gas-phase dissociative ionization e⁻ + SnMe3(OAc) → SnMe3 + OAc⁺ (rearranged) + 2 e⁻ by r²SCAN-D4//ωB97X-D3(BJ) (remark: not checked against measurements) => thermochemical threshold energy at 0 K 11.79 eV